Simulation summary

compound	space group	system	functional	remark	result
ZnInGaO₄	R3m	Rh_Zn defect, growth conditions chosen to minimise the dopant's formation energy, chemical potentials of 0 eV (Rh) and -1.7 eV (Zn) referenced to the elements	r2SCAN with HSE06 band edges	the defect may not keep this charge in a larger cell; not checked against measurements	ΔEf(q = -1) with the Fermi energy at the VBM 6.10 eV
amorphous SiO₂ with a surface OH density of 4.1 nm⁻²	-	band of the Si-O stretch of OH bonded to Si (mixed with the motion of the slab's own bonds; one mode per cell) at the reacting site after the step O-H* + (O)2HfCl2* → (O)3HfCl* + HCl (earlier: HfCl4 binds at O-H and loses Cl as HCl, then the grafted group loses Cl as HCl to another O-H), simulation cell of 1.5 nm²	rev-vdW-DF2	one small patch, and a learned potential made the glass; the product may have lower forms	avg. bond length (stretching bonds) 1.636 angstrom